compound	system	method	remark	result
a Si dangling bond (backed by two Si and one O) near the interface of HfO2/SiO2 on Si(001)	0.6 Å into the Si from interface 1, the upper (001) face of Si against SiO2, total charge 0, reaction: Si• + NH3 → Si-NH2 + H	HSE06	one path at one site in one model; the bonds that change differ from those named; the released atom ends up bonded, not free; may include a change elsewhere in the stack; not checked against measurements	saddle-point energy relative to the neutral dangling bond and NH3 at infinite separation 0.69 eV
SiO2 on Si0.75Ge0.25(001) coherently strained to Si	Si dangling bond (backed by two Si and one Ge, a centre of the Pb family) near the interface, 0.9 Å into the Si0.75Ge0.25 from interface 1, total charge 0, reaction: Si• + NH3 → Si-NH2 + H	HISS	one path at one site in one model; the bonds that change differ from those named; the released atom ends up bonded, not free; may include a change elsewhere in the stack; not checked against measurements	saddle-point energy relative to the neutral dangling bond and NH3 at infinite separation 0.93 eV
dangling bond on a silicon atom with two nitrogen and one oxygen nearest neighbors, in the vicinity of the Si2N2O/Si(001) interface	3.4 Å into the amorphous Si2N2O from interface 2, total charge 0, reaction: Si• + NH3 → Si-NH2 + H	r2SCAN	one path at one site in one model; the bonds that change differ from those named; the released atom ends up bonded, not free; not checked against measurements	saddle-point energy relative to the neutral dangling bond and NH3 at infinite separation 1.58 eV; EFS − E(DB⁰) − E(NH3, gas) 0.30 eV
Si dangling bond (three C back bonds) near the interface of SiO2 with the polar faces of 4H-SiC	0.8 Å into the 4H-SiC from interface 1, the Si face, (0001), of 4H-SiC against SiO2, total charge 0, reaction: Si• + NH3 → Si-NH2 + H	RPBE	one path at one site in one model; an end point may not be fully relaxed; more than one step, with one saddle converged; not checked against measurements	saddle-point energy relative to the neutral dangling bond and NH3 at infinite separation 3.12 eV
Si dangling bond back-bonded to two Si and one O near the Al2O3/Si(001) interface	0.6 Å into the Si from interface 1, the upper (001) face of Si against Al2O3, total charge 0, reaction: Si• + NH3 → Si-NH2 + H	HISS	one path at one site in one model; the bonds that change differ from those named; the released atom ends up bonded, not free; not checked against measurements	saddle-point energy relative to the neutral dangling bond and NH3 at infinite separation 0.80 eV; EFS − E(DB⁰) − E(NH3, gas) 0.41 eV
Si dangling bond (Ge, O, Si back bonds) near the interface in HfO2/SiO2/Si0.75Ge0.25(001) strained to match Si	0.6 Å into the Si0.75Ge0.25 from interface 1, the upper (001) face of Si0.75Ge0.25 against SiO2, total charge 0, reaction: Si• + NH3 → Si-NH2 + H	r2SCAN	one path at one site in one model; the bonds that change differ from those named; the released atom ends up bonded, not free; not checked against measurements	saddle-point energy relative to the neutral dangling bond and NH3 at infinite separation 0.30 eV
Si dangling bond backed by two O and one Si near the SiO2/Si(111) interface	1.4 Å into the amorphous SiO2 from interface 1, total charge 0, reaction: Si• + NH3 → Si-NH2 + H	LC-ωPBE	one path at one site in one model; the released atom ends up bonded, not free; an end point may not be fully relaxed; more than one step, with one saddle converged; not checked against measurements	saddle-point energy relative to the neutral dangling bond and NH3 at infinite separation 0.46 eV
Ga dangling bond back-bonded to three N atoms near the Al2O3/Al0.25Ga0.75N(0001) interface	0.9 Å into the Al0.25Ga0.75N from interface 1, the Ga face, (0001), of Al0.25Ga0.75N against Al2O3, total charge 0, reaction: Ga• + NH3 → Ga-NH2 + H	HISS	one path at one site in one model; the released atom ends up bonded, not free; not checked against measurements	saddle-point energy relative to the neutral dangling bond and NH3 at infinite separation 2.28 eV; EFS − E(DB⁰) − E(NH3, gas) 1.89 eV